DFT results

With DD-PBE0 on HSE06 geometries, we obtain for a nearest-neighbor In<sub>Hf</sub>–Sn<sub>Hf</sub> pair in baddeleyite-type hafnia (charge 0, spin 1/2, about C1 symmetry, nucleus: Hf with 7 O at 2.03 to 2.21 Å, 2.14 Å from the atom with the most spin) (remark: a lower, rearranged state exists; the isotropic part lacks core polarization) a ¹⁷⁷Hf isotropic hyperfine parameter a<sub>iso</sub> of -18.3 MHz and a dipolar ¹⁷⁷Hf hyperfine coupling constant T (A∥ = a<sub>iso</sub> + 2T) of -0.74 MHz.